Computed values

Task: estimate the TASK on r2SCAN geometries result for crystalline InGaZnO4 (R3m) at a substitutional P doping level of 1.4×10²¹/cm³ (Ga-site fraction 11.1%) (crystal with Ga and Zn in separate layers, periodic array of neutral dopants, at the undoped r2SCAN lattice, site symmetry m, no spin-orbit coupling) (remark: the same calculation in HSE06 missed its lab check; another form is close in energy, and other methods may prefer it).
Answer: theoretical electron-induced band gap change in the pristine host (jellium model, equal carrier density) -0.064 eV, increase in the absorption threshold energy on adding the same number of electrons to the undoped host in jellium 1.755 eV, optical effective mass of the undoped host with the same number of electrons added in a jellium background 0.624 m0 and intraband plasma frequency of the pure host at equal electron doping with a homogeneous neutralizing background 2.45 eV